First-principles data

PBE+D4 run on BaBiO2Cl (space group Cmcm), -2% biaxial strain in the (001) plane finished: electron effective mass = 0.70 m_0
PBE+D3(BJ) run on orthorhombic GaAl2P2N (space group Imm2) finished: electron effective mass = 0.22 m_0
GGA-PBEsol run on rhombohedral ordered CdS0.6Se0.4 (space group R3m) finished: electron effective mass = 0.08 m_0
r²SCAN run on trigonal ordered WS1.75Se0.25 (space group P3m1) (remark: doubtful) finished: electron effective mass = 0.58 m_0
r2SCAN+rVV10 run on Cs2PtI6 (space group Fm-3m), +2.4% biaxial strain in the (111) plane finished: electron effective mass = 0.38 m_0
r²SCAN run on Ca2F3Cl (space group R3m) finished: electron effective mass = 0.62 m_0
GGA-PBEsol run on orthorhombic RbAuSe (space group Cmcm), +0.8% biaxial strain parallel to (100) finished: electron effective mass = 0.37 m_0
LAK run on ordered Sb2Se1.5Te1.5, freestanding sheet, both in-plane lattice constants changed by +3% finished: electron effective mass = 0.14 m_0
revTPSS run on CSi3O8 (space group Cmmm) finished: electron effective mass = 0.48 m_0
GGA-PBEsol run on rhombohedral Y2Sc2Al3N7 (space group R-3m) (remark: doubtful: the gap is so narrow that the bands may be inverted) finished: electron effective mass = 0.30 m_0
GGA-PBE run on Mg2SnSiO6 (space group R3), +1.5% biaxial strain in the (0001) plane finished: electron effective mass = 0.35 m_0
DFT-LDA run on Ga2Al2AsSb3 (space group R3m), -0.75% uniaxial strain along [0001] finished: electron effective mass = 0.12 m_0
GGA-PBEsol run on La2Lu2N3F3 (space group Pm), +2% biaxial strain in the (001) plane, other dimensions held finished: electron effective mass = 0.72 m_0
GGA-PBEsol run on monoclinic In2Ga3Al3N8 (space group Pm), -1% biaxial strain parallel to (001) finished: electron effective mass = 0.19 m_0
GGA-PBEsol run on GeHf2N4 (space group Pm) (remark: doubtful) finished: electron effective mass = 0.40 m_0
WC run on orthorhombic strontium hafnate (SrHfO3) (space group Imma), +1.5% biaxial strain parallel to (001) finished: electron effective mass = 0.55 m_0
PBE+D3(BJ) run on BiSbTe3 (space group Pmc21), +1.6% biaxial strain in the (001) plane finished: electron effective mass = 0.10 m_0
GGA-PBE run on tetragonal Pb2SnHfO6 (space group P4mm) finished: electron effective mass = 0.36 m_0
GGA-PBE run on thortveitite-type zinc pyrovanadate (remark: doubtful) finished: electron effective mass = 1.38 m_0
RPBE run on rhombohedral GaScO3 (space group R3m), fixed GaAlO3 cell finished: electron effective mass = 0.69 m_0
PBE+D3(BJ) run on trigonal ordered Hf0.5Zr0.5S2 (space group P-3m1), -4.5% [1-100] uniaxial strain, lateral dimensions fixed finished: electron effective mass = 0.42 m_0
r²SCAN run on monoclinic La2ScAlO6 (space group C2/m) finished: electron effective mass = 0.90 m_0
GGA-PBEsol run on PbCdSe2O6 (space group Pm) finished: electron effective mass = 1.13 m_0
r2SCAN+rVV10 run on rock-salt CsF (space group Fm-3m), at 2 GPa finished: electron effective mass = 0.56 m_0